Simulation summary

Compound	Symmetry	Case	Method	Remark	Result
GaFeSc4	-	film, in (010) orientation,, around 12 Å in thickness, indices relative to the ordered structure's axes	MS-PBEl	-	density of states within about 0.2 eV of the Fermi level 0.971 states/eV per atom
GaN	-	selenium on the gallium site, 1 in every 18 substituted	r²SCAN	-	net spin moment of the cell 1 μB; largest spin moment on one atom 0.383 μB
rhombohedral Ti5Si	R32	(10-10) surface plane, slab thickness = 7.2 Å	r²SCAN	-	density of states within about 0.2 eV of the Fermi level 1.211 states/eV per atom
cubic FeWV2	Fm-3m	neutral missing iron atom, supercell of 32 atoms	GGA-PBEsol	doubtful: the average over energy may be far from the value at the Fermi level itself, and can even change the other way	density of states within about 0.4 eV of the Fermi level 0.754 states/eV per atom
tetragonal VWO4	P-421m	(100) surface plane, slab thickness = 9.4 Å	rMS-RPBEl	-	density of states within about 0.2 eV of the Fermi level 0.253 states/eV per atom
tetragonal Pd5CrTe	P4/mmm	sulfur on the tellurium site, 1 in every 4 substituted	GGA-PBEsol	not the ground state	substitution energy 0.55 eV
Sc5InN6	Pmmm	neutral Sc vacancy (site 2 of 3), 48-atom cell, from the pure elements	GGA-PBEsol	doubtful	formation energy 9.56 eV
K2PbZrTe4	P2/m	neutral Pb vacancy, 32-atom cell	HSE	-	calculated widest gap near the Fermi level 0.923 eV; calculated gap between filled and empty levels 0.000 eV